{"formula": "monoclinic Sc₂GaAlN₄", "sg": "C2/m, monoclinic", "case": "Al_{Sc}⁰ defect, 32 atoms per supercell, pure elements as reference", "xc": "BLYP", "remark": "doubtful: it includes the strain energy of another functional's geometry", "defect formation energy [eV]": 1.20}
{"formula": "orthorhombic aluminum tetraoxycarbide (Al₄CO₄)", "sg": "Cmc2₁, orthorhombic", "case": "P_{Al} defect (site 1 of 3), 12.5% P substitution", "xc": "hybrid DFT (HSE06)", "lattice constant a [Å]": 6.005, "lattice constant b [Å]": 7.517, "lattice constant c [Å]": 9.310, "mean distance from the doped site to its 4 nearest neighbours [Å]": 1.973, "change in volume per atom [%]": -6.535}
{"formula": "wurtzite manganese selenide", "case": "(101̄0) surface plane, 10.8-Å-thick slab", "xc": "DFT (PBEsol)", "remark": "not the ground state", "work function [eV]": 4.74}
{"formula": "Zn8SSe7", "sg": "P3m1", "case": "neutral Se vacancy (site 1 of 7), 48-atom cell", "xc": "DFT (r2SCAN)", "mean outward shift of the defect site's first shell of neighbours [Å]": -0.399, "largest shift of a host atom [Å]": 0.650}
{"formula": "monoclinic In₃Al₄P₆As", "sg": "Cm, monoclinic", "case": "B_{Al} defect (site 3 of 4), 1/12 substitution", "xc": "DFT-LDA", "remark": "doubtful: it includes the strain energy of another functional's geometry", "substitution energy [eV]": 1.91}
{"formula": "tetragonal SrTaNO₂", "sg": "I4cm, tetragonal", "xc": "hybrid DFT (HSE06)", "elastic constant C44 [GPa]": 112.8, "Poisson's ratio (Hill average)": 0.207, "longitudinal speed of sound in a polycrystal [km/s]": 5.944, "transverse speed of sound in a polycrystal [km/s]": 3.612, "elastic Debye temperature [K]": 503.3}
{"formula": "rhombohedral In₅Te₂Se₂S", "sg": "R3m, rhombohedral", "case": "Cl_{S} defect, 1/4 substitution", "xc": "DFT-LDA", "density of states within about 0.4 eV of the Fermi level [states/eV per atom]": 0.365}
{"formula": "monoclinic Sc₂SbAsS₆", "sg": "Pm, monoclinic", "xc": "DFT-LDA", "bulk modulus [GPa]": 43}
{"formula": "orthorhombic SrIrIn₂", "sg": "Cmcm, orthorhombic", "case": "(001) surface plane, 16.1-Å-thick slab", "xc": "hybrid DFT (HSE06)", "calculated band gap [eV]": 0.00}
{"formula": "orthorhombic Cd₃ZnSTeSe₂", "sg": "Amm2, orthorhombic", "xc": "Stillinger-Weber (force field)", "volume [Å³/atom]": 27.0}
{"formula": "tetragonal Cd₂Hg₂ZnTe₅", "sg": "I4̄m2, tetragonal", "case": "(100) surface plane, 6.8-Å-thick slab", "xc": "r2SCAN+D3(BJ)-ATM", "remark": "doubtful: it includes the strain energy of another functional's geometry", "surface energy [J/m2]": 0.33}
{"formula": "monoclinic Hf₅C₄N", "sg": "C2/m, monoclinic", "case": "(110) surface plane, 12.3-Å-thick slab", "xc": "GAM", "density of states within about 0.2 eV of the Fermi level [states/eV per atom]": 0.261}